formula	symmetry	system	functional	remark	result	experimental value
BAs3N	P1	-	r2SCAN meta-GGA	-	volume 22.8 Å³/atom	-
Ir3FeLa2	R-3m, No. 166	-	r2SCAN meta-GGA	-	bulk modulus 154 GPa	-
InAl2As3	Cc	-	r2SCAN+rVV10	-	bulk modulus 71 GPa	-
PbPtLu	F-43m, No. 216	-	r2SCAN meta-GGA	-	density 13.21 g/cm³; energy above competing phases -6 meV/atom; cohesive energy 5.21 eV/atom; states at Fermi level 0.79 per eV per atom	-
tetragonal TiCaO3	-	(100) surface plane	r2SCAN+rVV10	-	surface energy 1.37 J/m2	-
Pt5Ta4Ge5	I-4, No. 82	(211) surface plane	r2SCAN meta-GGA	may be polar	surface energy 1.87 J/m2	-
Ru3Pr2Ge5	P4/mnc, No. 128	(101) surface plane	r2SCAN meta-GGA	-	surface energy 1.16 J/m2	-
GaNiMg	P4/nmm, No. 129	-	r2SCAN meta-GGA	-	shear modulus 21 GPa; Young's modulus 57 GPa	-
W2NiMg2TeO12	P2/c, No. 13	-	HSE06 hybrid DFT	-	largest atomic moment 1.73 μB; magnetisation 0.00 T; lead of parallel spins over the best other order -2 meV per magnetic atom	-
Sn7Ge24MoSbTe31	R3m, No. 160	-	r2SCAN+rVV10	-	density 6.20 g/cm³; energy above competing phases 69 meV/atom; cohesive energy 3.31 eV/atom	-
CdCa7O8	P4/mmm, No. 123	-	HSE06 hybrid DFT	-	computed band gap 3.68 eV	-
(NH4)4KMgZn6In2F21	P1	(111) surface	r2SCAN meta-GGA	-	surface energy 0.43 J/m2	-
Sn5Ca2Te8	P4/mmm, No. 123	-	r2SCAN+rVV10	-	density 5.78 g/cm³; energy above competing phases 82 meV/atom; cohesive energy 3.41 eV/atom; states at Fermi level 0.52 per eV per atom	-
Pd4IrCo3	P4mm, No. 99	-	r2SCAN meta-GGA	-	largest atomic moment 2.21 μB; magnetisation 0.91 T; size of the spin polarisation at Fermi level 43 %; lead of parallel spins over the best other order 15 meV per magnetic atom	-
WCs2NIBr4	I4mm, No. 107	-	derived from a search for surface states (r2SCAN)	the crystal distorts in a learned potential	share of the crystal's semilocal gap that the face keeps 85 %	-
hollandite-type Mn4KO8	-	-	DFT (PBEsol)	-	bulk modulus 161 GPa	-
AlRe4WV2	I4/mmm, No. 139	(314) surface plane	r2SCAN meta-GGA	-	work function 4.45 eV	-
Ti20S21	Pmm2, No. 25	-	r2SCAN+D3	-	volume 14.8 Å³/atom	-
La2ThScNi4	P21/m	-	r2SCAN meta-GGA	-	elongation of the equilibrium shape 1.09; flatness of the equilibrium shape 1.77; share of the equilibrium shape on its main form of face 46 %; mean surface energy of the equilibrium shape 0.86 J/m²; formation energy of a 5 nm particle -0.179 eV per atom; sphericity of the equilibrium shape 0.85	-
Ni2CsB2	Cmcm, No. 63	-	r2SCAN meta-GGA	-	volume 18.4 Å³/atom	-
Ti8O15	C2/m, No. 12	(001) surface plane	r2SCAN meta-GGA	-	ionization energy 5.09 eV	-
Sr7Ag24LiF48	Cmm2, No. 35	-	HSE06 hybrid DFT	the magnetic order is undecided	net moment 0.01 μB/atom	-
Bi5HgO17N4F3	P1, No. 1	-	optB86b-vdW	-	density 6.83 g/cm³; energy above competing phases 48 meV/atom	-
hematite (Fe2O3)	-	-	r2SCANh	-	computed least direct gap 2.88 eV; density 5.32 g/cm³; energy above competing phases -121 meV/atom	smallest direct gap = 2.58 eV (corundum, photoelectrochemical spectral response), density = 5.26 g/cm³ (α (hematite))
perovskite CaCsH3	Pm-3m, No. 221	-	r2SCAN+rVV10	-	bulk modulus 26 GPa	-
CrAlCaO4	Pnma, No. 62	-	r2SCAN meta-GGA	-	energy above competing phases 19 meV/atom	-
Re2NiZn2TeO14	P-3, No. 147	-	r2SCAN+rVV10	-	energy of formation -1.49 eV/atom	-
ScPtAl	P63/mmc	-	r2SCAN meta-GGA	-	net moment 0.00 μB/atom	-
alpha-SnS	-	-	HSE06 hybrid DFT	-	computed band gap 1.16 eV	band gap = 1.1 eV (orthorhombic, approximate)
ZnGeO3	C2/c	(010) surface	r2SCAN meta-GGA	-	surface energy 0.74 J/m2	-
IrZr	Pnma, No. 62	-	DFT (PBEsol)	-	energy of formation -0.85 eV/atom	-
Mn3BaKAs3	P4/nmm, No. 129	-	r2SCAN+rVV10	-	volume 23.3 Å³/atom	-